Crystal	Space group	System	Method	Remark	Result
tetragonal Cd$_{14}$SnTe$_{16}$	P$\bar{4}$2m, no. 111	Cu at an interstitial site	r2SCAN+rVV10	may include the filling of a band	binding energy of a single interstitial Cu atom -0.33 eV
tetragonal ordered In$_2$Se$_{2.5}$S$_{0.5}$	I$\bar{4}$m2, no. 119	Cu at an interstitial site	r2SCAN+rVV10	may include the filling of a band	binding energy of a single interstitial Cu atom 0.44 eV
monoclinic Mg$_2$Ti$_5$N$_8$	C2/m, no. 12	Cu at an interstitial site	r²SCAN	may include the filling of a band	binding energy of a single interstitial Cu atom -0.16 eV
triclinic Al$_6$CrV$_4$SiO$_{24}$	P1, no. 1	Cu at an interstitial site	r²SCAN	-	binding energy of a single interstitial Cu atom 0.11 eV; ΔV$_{rel}$(Cu_i) 3.3 Å³; change in total magnetic moment of the cell on adding one Cu atom 1 μ_B
Mg6Ti9N16	P2/m	interstitial Cu	r²SCAN	may include the filling of a band	binding energy of a single interstitial Cu atom 0.24 eV
Li4BiNb3O12	R3	interstitial Cu	r²SCAN	-	binding energy of a single interstitial Cu atom -0.26 eV; ΔV$_{rel}$(Cu_i) 21.7 Å³; change in total magnetic moment of the cell on adding one Cu atom 1 μ_B
monoclinic MoTeO$_6$	Pc, no. 7	Cu at an interstitial site	r²SCAN	may include the filling of a band	binding energy of a single interstitial Cu atom -0.41 eV
monoclinic Gd$_2$Cr$_3$O$_{12}$	C2/c, no. 15	Cu at an interstitial site	r²SCAN	-	binding energy of a single interstitial Cu atom 0.10 eV; ΔV$_{rel}$(Cu_i) -6.0 Å³; change in total magnetic moment of the cell on adding one Cu atom 1 μ_B
rhombohedral Mg$_2$Sc$_7$InTiTe$_{14}$Se$_2$	R3m, no. 160	Cu at an interstitial site	r²SCAN	in a cell of 27 atoms, may include the filling of a band	binding energy of a single interstitial Cu atom -0.03 eV
triclinic ordered Rb$_{3.5}$Li$_{0.5}$Hf$_{11}$Te$_{24}$	P1, no. 1	Cu at an interstitial site	r2SCAN+rVV10	may include the filling of a band	binding energy of a single interstitial Cu atom 0.14 eV
triclinic Al$_2$Cr$_2$WO$_{12}$	P$\bar{1}$, no. 2	Cu at an interstitial site	r²SCAN	-	binding energy of a single interstitial Cu atom -0.44 eV; ΔV$_{rel}$(Cu_i) -7.8 Å³; change in total magnetic moment of the cell on adding one Cu atom 1 μ_B
cinnabar HgTe	P3$_1$21, no. 152	Cu at an interstitial site	r2SCAN+rVV10	may include the filling of a band	binding energy of a single interstitial Cu atom -1.11 eV